DFT results

When ZrAs2O6F2 [P-3m1] (at 8 GPa) is calculated with r²SCAN+D3(BJ), the frequency of the lowest Γ-point optical mode (negative values denote imaginary frequencies) is 48.92 cm^-1. We ran MACE-MPA-0 (machine-learned potential) on CaMg3H4As4 [P2] and found that its frequency of the lowest Γ-point optical mode (negative values denote imaginary frequencies) is 54.00 cm^-1. When MnCo3Ga4 [P4/mmm] is calculated with GGA-PBEsol, the frequency of the lowest Γ-point optical mode (negative values denote imaginary frequencies) is 91.88 cm^-1. When B2PAs [Pmc21] (+1.2% biaxial strain in the (001) plane) is calculated with HSE, the frequency of the lowest Γ-point optical mode (negative values denote imaginary frequencies) is 146.2 cm^-1. We ran r²SCAN on B4PAsSb2 [Pmm2] (at 4 GPa) and found that its frequency of the lowest Γ-point optical mode (negative values denote imaginary frequencies) is 114.2 cm^-1. We ran CAM-B3LYP+SOC on HfThCl8 [I-4m2] and found that its frequency of the lowest Γ-point optical mode (negative values denote imaginary frequencies) is 41.38 cm^-1. We ran SevenNet-0 (machine-learned potential) on Fe3Al (triiron aluminide) [Fm-3m] (+2% biaxial strain in the (001) plane) and found that its frequency of the lowest Γ-point optical mode (negative values denote imaginary frequencies) is 146.8 cm^-1. When ordered Hf0.75Zr0.25Se2 [P2/m] is calculated with GGA-PBEsol, the frequency of the lowest Γ-point optical mode (negative values denote imaginary frequencies) is 46.69 cm^-1. We ran GGA-PBEsol on wolframite-type InVO4 [P2/c] and found that its frequency of the lowest Γ-point optical mode (negative values denote imaginary frequencies) is 87.92 cm^-1, its ⟨ε∞⟩ is 6.922 and its n_avg (long-wavelength limit, mean over directions) is 2.631. We ran SevenNet-0+D3(BJ) (machine-learned potential) on ZnTe (zinc telluride) [P6422] (+2.4% biaxial strain in the (11-20) plane, other dimensions held) and found that its frequency of the lowest Γ-point optical mode (negative values denote imaginary frequencies) is 37.38 cm^-1. When YTi2N3 [I4/mmm] (at 3 GPa) is calculated with SevenNet-0 (machine-learned potential), the frequency of the lowest Γ-point optical mode (negative values denote imaginary frequencies) is 155.4 cm^-1. We ran HSE on hexagonal tungsten disilicide [P6422] and found that its frequency of the lowest Γ-point optical mode (negative values denote imaginary frequencies) is 164.9 cm^-1. We ran r²SCAN on TaIr2Cu [I4/mmm] (+0.8% biaxial strain in the (001) plane) and found that its frequency of the lowest Γ-point optical mode (negative values denote imaginary frequencies) is 137.8 cm^-1. We ran GGA-PBEsol on Co2In3 [P-3m1] and found that its frequency of the lowest Γ-point optical mode (negative values denote imaginary frequencies) is 114.3 cm^-1. As measured, LiKSO4 (II, P63) has a size of the birefringence of 0.0006 (at 546.1 nm). As measured, LiKSO4 (P63) has a refractive index of 1.474 (single crystal, greatest principal value, 298 K). When LiKSO4 [I-4] is calculated with r²SCAN+D4, the frequency of the lowest Γ-point optical mode (negative values denote imaginary frequencies) is -33.31 cm^-1, the ⟨ε∞⟩ is 2.049, the n_avg (long-wavelength limit, mean over directions) is 1.431 and the birefringence (ne − no) is -0.005. When CaAcGaO4 [I4mm] is calculated with r²SCAN+D3(BJ), the frequency of the lowest Γ-point optical mode (negative values denote imaginary frequencies) is 103.9 cm^-1, the ⟨ε∞⟩ is 4.049, the n_avg (long-wavelength limit, mean over directions) is 2.012 and the birefringence (ne − no) is 0.013.